DFT results

crystal	space group	case	method	remark	result
C_O defect near the interface between amorphous HfO2 and the amorphous In3GaZn2O8 beneath it	-	2.5 Å into the amorphous In3GaZn2O8 from interface 1	HISS	one site in one model; one charge is only metastable; the glass itself may hold the carrier; includes a wider rearrangement of the stack; the same calculation in HSE06 missed its lab check	transition level above valence band of amorphous In3GaZn2O8 (+1/0) 3.76 eV; transition level above valence band of amorphous In3GaZn2O8 (0/-1) 3.20 eV
β-Ga2O3	C2/m	calcium–carbon defect pair (Ca_Ga–C_O), in its lowest form at each charge	DD-r²SCAN	the supercell may bias an open shell's anisotropy; not checked against measurements	lowest principal value of the elastic dipole (positive if it expands the crystal) (charge 0) 9.3 eV; middle principal value of the elastic dipole (positive if it expands the crystal) (charge 0) 20.8 eV; highest principal value of the elastic dipole (positive if it expands the crystal) (charge 0) 22.3 eV
cubic Y2O3	-	nickel interstitial	r2SCAN	-	distance from the Ni atom to its nearest neighbour, O (charge +4) 1.95 Å; distance from the Ni atom to its nearest neighbour, O (charge +3) 1.95 Å; distance from the Ni atom to its nearest neighbour, O (charge +2) 2.14 Å; distance from the Ni atom to its nearest neighbour, O (charge 0) 1.81 Å; distance from the Ni atom to its nearest neighbour, O (charge -1) 1.81 Å; distance from the Ni atom to its nearest neighbour, O (charge -2) 1.82 Å
SiH3SiH2SiH2 on the Ni-terminated (100) surface of δ-Ni2Si (axes b < a < c) bearing 2.9 PF3 species per nm²	-	1.05 nm² cell	rev-vdW-DF2	this method missed its lab check on clean surfaces; the layer rearranges into a higher form than its reference, and a lower one may exist; an adsorbate has partly split	formation energy (against SiH4(g) and H2(g)) -2.88 eV; change in adsorption energy from the clean surface (positive if weaker) 0.86 eV
α-cristobalite SiO2(101) with 4.9 single silanols per nm²	-	band of the torsion of OH bonded to Si (the lower in wavenumber of 2 such; one mode per cell) at the reacting site after the step O-H* + SiMe3(NEt2) → O-SiMe2(NEt2)* + CH4, 1.6 nm² cell	r²SCAN+rVV10	not checked against measurements; the product may have lower forms; less sure, as it couples to atoms that were held	infrared intensity (per cell, field normal to the surface) 2.5 km/mol
interstitial H near the interface of Al2O3 on cation-terminated In0.5Ga0.5As(001)	-	0.6 Å into the amorphous Al2O3 from interface 1, the upper cation-terminated (001) face of In0.5Ga0.5As against Al2O3, bonded to 1 O at charge +1, bonded to 1 O at charge -1	r2SCAN	one site in one model; includes a wider rearrangement of the stack; the H stays a proton, with its electrons on the stack's own atoms; not converged with the cell's size; the same calculation in HSE06 missed its lab check	effective correlation energy U (charge 0) -0.92 eV
hydroxylated (0001) surface of wurtzite ZnO with 5.6 bridging OH groups per nm²	-	surface Zn atom (bonded to 4 O; 1.4 Å below the adsorbate-free surface's top heavy atom; one of 3 alike) beside intact adsorbed SiMe2(NMe2)2, coverage 0.92 per nm²	PBEsol ΔSCF on r²SCAN+rVV10 geometries	its lab check passed, but had no case like this; the slab has an unscreened polarization field; the slab's own field lowers the top's lines by roughly 0.2 eV against the substrate's; a bond of the surface opens	core-level Zn 2p3/2 binding-energy shift (relative to the substrate's own line) 0.17 eV
amorphous phase of In-Ga-Zn-O with 1:1:2 cation stoichiometry	-	O atom (bonded to 1 Ga and 2 Zn; 3.51 Å from the defect) at an O vacancy (charge 0; the missing O was bonded to 1 In, 1 Ga and 2 Zn; nearest metals Zn at 1.8 Å, In at 1.9 Å, Zn at 1.9 Å, Ga at 2.5 Å and Zn at 3.4 Å)	r2SCAN	not checked against measurements; a learned potential made the glass; with the core hole its sign may differ	initial-state O 1s binding-energy shift (relative to its element's mean in the defect-free film) -0.26 eV; initial-state O 1s binding-energy shift (relative to the same atom without the defect) -0.02 eV
N2O adsorbed on Ir(111) already carrying 7.8 CO adsorbates per square nanometre	-	1.03 nm² cell	r²SCAN+rVV10//rev-vdW-DF2	the same calculation in rev-vdW-DF2 missed its lab check on clean surfaces; the layer rearranges into a higher form than its reference, and a lower one may exist	adsorption energy (negative if bound) -0.42 eV; change in adsorption energy from the clean surface (positive if weaker) 0.32 eV
Ga-Zn-O in the amorphous phase (Ga:Zn at. ratio 2:1)	-	Ga atom (with a share of the trapped electrons; neighbours O at 1.87, 1.92 and 1.93 Å; nearest metal Ga at 2.52 Å; 1.55 Å from the defect) at an O vacancy (charge 0; the missing O was bonded to 2 Ga and 1 Zn; nearest metals Ga at 1.5 Å, Ga at 1.6 Å, Zn at 2.4 Å, Zn at 3.1 Å and Ga at 3.2 Å)	r2SCAN	not checked against measurements; a learned potential made the glass; with the core hole its sign may differ	initial-state Ga 1s binding-energy shift (relative to its element's mean in the defect-free film) -0.02 eV; initial-state Ga 1s binding-energy shift (relative to the same atom without the defect) 0.08 eV
amorphous InGaZnO4 with a low mass density of 5.53 g cm⁻³	-	O atom (neighbours Zn at 1.91 Å (which has 4 O), In at 2.05 Å (4 O), In at 2.25 Å (6 O), In at 2.52 Å (6 O)), defect-free, quenched sample 6, 1 eV broadening, energy scale calibrated to ZnO's measured peak	r²SCAN with a full core hole	not checked against measurements; a learned potential made the glass	peak cross-section of the O K-edge absorption (1st of 4 peaks) 0.91 Mb; peak cross-section of the O K-edge absorption (2nd of 4 peaks) 0.94 Mb; peak cross-section of the O K-edge absorption (3rd of 4 peaks) 0.71 Mb; peak cross-section of the O K-edge absorption (4th of 4 peaks) 0.48 Mb
(CH3)2NNH2(ads) → N(CH3)2(ads) + NH2(ads) on Ru(0001) at a 1,3-cyclohexadiene precoverage of 1.9 nm⁻²	-	1.59 nm² cell, chd: 1,3-cyclohexadiene	rev-vdW-DF2	this method missed its lab check on clean surfaces' barriers; the clean surface's cell may differ in width	energy of the transition state less that on the clean surface, both relative to the gas 0.46 eV
alpha-Al2O3	R-3c	Zr on Al's site next to Zr on Al's site, charge -1, spin 1/2, about Ci symmetry	PBEsol on HSE06 geometries	-	net spin on all the Al atoms 0.04 electrons; net spin on all the O atoms 0.31 electrons; net spin on all the Zr atoms 0.65 electrons
short-circuited Rh/PbZr0.5Ti0.5O3/Rh heterostructure (tetragonal P4mm film, all layers (001)-oriented)	-	16 cation planes thick, ending in (Zr,Ti)O2 below and PbO above, ordered alloy, fcc Rh strained to fit the film, single domain	TASK on r²SCAN+rVV10 geometries	not checked against measurements; the electrode is strained by up to 6.0%; an interface reacted	difference between the polarities in the two interfaces' mean electron barrier (polarized up minus down) 0.47 eV
rearranged NH2/NH-functionalized a-Si3N4 surface	-	one impact of a neutral 25 eV O atom, incident along the normal, on a line that passes 1.12 Å from N 4.2 Å below the top and 0.41 Å from Si 5.2 Å below the top, slab at 0 K, depths below the host's highest atom, negative above it	r²SCAN molecular dynamics	one trajectory, not a mean; a learned potential made the glass	kinetic energy of the projectile (at 22.2 fs) 25.79 eV; kinetic energy of the projectile (at 25.7 fs) 25.13 eV; kinetic energy of the projectile (at 31.1 fs) 7.20 eV; kinetic energy of the projectile (at 37 fs) 7.05 eV; kinetic energy of the projectile (at 65.2 fs) 3.10 eV; kinetic energy of the projectile (at 123.9 fs) 0.40 eV
cubic Au	Fm-3m	solute Ni atoms	PBEsol on r²SCAN geometries	the same calculation in r2SCAN missed its lab check on differences between solutes	equilibrium activation energy of diffusion by vacancies, from its most stable site 1.56 eV